Calculated properties

1. O vacancy in a stack of monoclinic HfO2(001) sandwiched between TiN(111) electrodes, N = 6.3×10¹³ cm⁻², 2.1 Å from the electrode's outermost plane at interface 1, site with 2 Hf and 1 Ti bonds: hybrid DFT (HSE06) (remark: one site in one model; far spins add noise; not checked against measurements) defect formation energy for electrons exchanged with the electrode Fermi level, with respect to O2 molecules 5.67 eV, scavenging energy to move this site's O into the electrode (negative if favourable), on an inner site of the electrode's N, which is pushed towards the interface or into it 5.86 eV, reaction energy for O scavenging from this site by an existing N vacancy in the electrode (negative = exothermic) 1.35 eV, ΔE_seg of O from this site to the nearer interface (negative = favourable) 0.61 eV